Computed values

| Formula | System | Functional | Remark | Result |
|---|---|---|---|---|
| otherwise H-terminated Si(001)-2×1 | band of the bend of SiH bonded to Cl and two Si (the higher in wavenumber of 2 such; one mode per cell) at the reacting site before the step Cl* + H* → HCl(g) (with both atoms from the first of two neighbouring top atoms that aren't dimerised (SiH-Cl and GeH-H); each site atom also has an outer H), computational cell 2.4 nm² in area | DFT (PBEsol) | not checked against measurements; rough, from few k-points | in-plane IR intensity per cell (x + y) 2.7 km/mol |
| amorphous SiO2 surface model (OH coverage = 4.1 nm⁻²) | band of the antisymmetric deformation of CH3 bonded to N (4 modes per cell) at the reacting site after the step O-H* + O-Hf(C5H5)(NMe2)2* → (O)2Hf(C5H5)(NMe2)* + HNMe2 (earlier: HfCp(NMe2)3 binds at O-H and loses NMe2 as HNMe2), computational cell 1.5 nm² in area | rev-vdW-DF2 | not checked against measurements; one small patch, and a learned potential made the glass; the product may have lower forms | infrared intensity I⊥ (per cell, field perpendicular to the surface plane) 6.5 km/mol |
| β-Si3N4(0001) with 6.0 NH2 and 6.0 NH per nm² | band of the Si-N stretch of NH2 bonded to Hf and Si (mixed with the motion of the slab's own bonds; one mode per cell) at the reacting site after the step N-H* + Hf(NMe2)4 → N-Hf(NMe2)3* + HNMe2, 1.5 nm² cell | DFT (PBEsol) | not checked against measurements; the product may have lower forms | infrared intensity I⊥ (per cell, field perpendicular to the surface plane) 70 km/mol |
| clean (2 × 1) Ge(001) surface | band of the symmetric Si-H stretch of SiH2 bonded to Ge and Si (one mode per cell) at the reacting site after the step Si2H6(g) → Si2H5* + H* (at neighbouring atoms of two dimers in one row (bare Ge and bare Ge)), computational cell 2.6 nm² in area | r2SCAN+rVV10 | not checked against measurements; this method's intensities are noisy on Si and Ge, and weak ones by twofold or more; the product may have lower forms | infrared intensity I⊥ (per cell, field perpendicular to the surface plane) 16 km/mol |